First-principles data

At the HLE17 level, Mn substituting for Al (site 1 of 2) in SrAl4O7 (C2/c) (1 in 8) shows a calculated HOMO-LUMO gap of 1.151 eV.
According to DFT-PBEsol, Cl substituting for Se (next to 3 Cd and 1 Zn) in Cd2ZnSeTe2 (P3m1) (1 in 6) has a calculated HOMO-LUMO gap of 0.000 eV.
According to DFT (LDA), a substitutional cadmium impurity at the indium site (site 2 of 3) in Al₄As₅In₃Sb₂ (Cm) (substituted fraction x = 1/9) has a calculated HOMO-LUMO gap of 0.000 eV.
According to hybrid DFT (HSE06), CdSe₂Sn (P-1) has a calculated HOMO-LUMO gap of 0.059 eV.
According to DFT (r2SCAN), a neutral Ga vacancy (site 4 of 5) in Ga5N2P3 (Cm) (30-atom cell) (remark: doubtful: the moment doesn't fit the electron count, so bands are partly filled on this k-mesh) has a calculated HOMO-LUMO gap of 0.000 eV.
According to DFT-PBEsol, CdHg₆S₈Zn (P-42m) has a calculated HOMO-LUMO gap of 0.000 eV.
According to hybrid DFT (HSE06), a neutral vacancy on the platinum sublattice in PtSiTi (Pnma) (24-site supercell) has a calculated HOMO-LUMO gap of 0.061 eV.
At the DFT-PBEsol level, a substitutional lead impurity at the germanium site in BeGeSb₂ (I-42d) (substituted fraction x = 1/10) shows a calculated HOMO-LUMO gap of 0.000 eV.
According to hybrid DFT (HSE06), a substitutional barium impurity at the lanthanum site (site 2 of 3) in La₇Rh₃ (P6₃mc) (substituted fraction x = 1/28) has a calculated HOMO-LUMO gap of 0.000 eV.
At the HSE03 level, a substitutional niobium impurity at the vanadium site (site 1 of 4) in F₃O₃V₂ (P1) (substituted fraction x = 1/12) shows a calculated HOMO-LUMO gap of 2.752 eV, a total spin moment ms of the cell of 6 Bohr magnetons and a maximum local spin moment of 0.793 Bohr magnetons.
According to hybrid DFT (HSE06), a neutral vacancy on the germanium sublattice (site 2 of 2) in ordered Ge₀.₃₇₅Si₀.₆₂₅ (P-4m2) (32-site supercell) has a calculated HOMO-LUMO gap of 0.000 eV.
According to hybrid DFT (HSE06), kesterite Cu₂GeTe₄Zn has a calculated HOMO-LUMO gap of 0.552 eV.
At the HSE06+D3(BJ) level, a substitutional chromium impurity at the bismuth site (next to 3 Bi) in Bi₃STe₂ (P-3m1) (substituted fraction x = 1/18) (remark: doubtful: the moment doesn't fit the electron count, so bands are partly filled on this k-mesh) shows a calculated HOMO-LUMO gap of 0.000 eV, a total spin moment ms of the cell of 3.497 Bohr magnetons and a maximum local spin moment of 3.925 Bohr magnetons.
At the optPBE-vdW level, a neutral In vacancy (site 2 of 2) in In3Ga5Sb8 (P-4m2) (32-atom cell) shows a calculated HOMO-LUMO gap of 0.000 eV.
According to optB86b-vdW, a substitutional phosphorus impurity at the oxygen site in tetragonal palladous oxide (P4₂/mmc) (substituted fraction x = 1/16) has a calculated HOMO-LUMO gap of 0.000 eV.
According to DD-RSH-CAM, a substitutional antimony impurity at the silicon site in InLiO₆Si₂ clinopyroxene (substituted fraction x = 1/8) has a calculated HOMO-LUMO gap of 3.796 eV, a total spin moment ms of the cell of 1 Bohr magnetons and a maximum local spin moment of 0.366 Bohr magnetons.
According to DFT (r2SCAN), a neutral vacancy on the nitrogen sublattice (site 14 of 16) in ordered Si₁.₂₅Ge₁.₇₅N₄ (P1) (28-site supercell) has a calculated HOMO-LUMO gap of 0.000 eV.
At the r²SCAN+rVV10 level, a substitutional chlorine impurity at the sulfur site in SSb₄SeTe₄ (R3m) (substituted fraction x = 1/4) shows a calculated HOMO-LUMO gap of 0.000 eV.
At the DFT-PBEsol level, As substituting for Te (site 5 of 6) in MgZn5Te6 (P3m1) (1 in 18) shows a calculated HOMO-LUMO gap of 0.000 eV.
According to DFT (LDA), a substitutional gallium impurity at the cadmium site (next to 4 Te) in ordered CdSe₀.₂₅Te₀.₇₅ (Amm2) (x_Ga = 25%) has a calculated HOMO-LUMO gap of 0.000 eV.
According to DFT (LDA), a substitutional tellurium impurity at the sulfur site (next to 1 Hg and 3 Zn) in HgSSeZn (Cm) (substituted fraction x = 1/9) has a calculated HOMO-LUMO gap of 0.000 eV.
At the r²SCAN+D3(BJ)-ATM level, a substitutional silicon impurity at the tin site (7-fold site) in Ru₃Sn₇ (Im-3m) (substituted fraction x = 1/28) shows a calculated HOMO-LUMO gap of 0.000 eV.
According to PBE0, a substitutional potassium impurity at the strontium site in BLiO₃Sr (P2₁/c) (substituted fraction x = 1/4) has a calculated HOMO-LUMO gap of 0.000 eV, a total spin moment ms of the cell of 1 Bohr magnetons and a maximum local spin moment of 0.220 Bohr magnetons.
According to AM05, BiCsNa₂ (P-3m1) has a calculated HOMO-LUMO gap of 0.000 eV.
According to hybrid DFT (HSE06), a substitutional arsenic impurity at the silver site in AgCNO (P2₁/m) (substituted fraction x = 1/8) has a calculated HOMO-LUMO gap of 1.520 eV, a total spin moment ms of the cell of 2 Bohr magnetons and a maximum local spin moment of 0.645 Bohr magnetons.
At the WC level, PbSeSnTe (P2/m) shows a calculated HOMO-LUMO gap of 0.000 eV.
According to DFT (LDA), a neutral vacancy on the germanium sublattice (site 1 of 3) in Ge₃Si₈Sn₃ (R3m) (42-site supercell) has a calculated HOMO-LUMO gap of 0.000 eV.
At the DFT-PBEsol level, TaPd11Sn4 (Amm2) (close pair) shows a calculated HOMO-LUMO gap of 0.000 eV.
At the hybrid DFT (HSE06) level, neutral interstitial magnesium in Cd₂Mg₂S₃Se (Cm) (32-site supercell) shows a calculated HOMO-LUMO gap of 1.189 eV.
At the hybrid DFT (HSE06) level, Ga₇P₄Sb₃ (Cm) shows a calculated HOMO-LUMO gap of 0.087 eV.
According to PBEsol+D3(BJ), a substitutional tin impurity at the magnesium site in cubic dimagnesium germanide (substituted fraction x = 1/32) has a calculated HOMO-LUMO gap of 0.000 eV.
According to DFT-PBEsol, a substitutional rhenium impurity at the aluminum site in AlO₄W (C2/m) (substituted fraction x = 1/8) (remark: doubtful: the moment doesn't fit the electron count, so bands are partly filled on this k-mesh) has a calculated HOMO-LUMO gap of 0.000 eV and a calculated widest DOS gap near the Fermi level EF of 0.275 eV.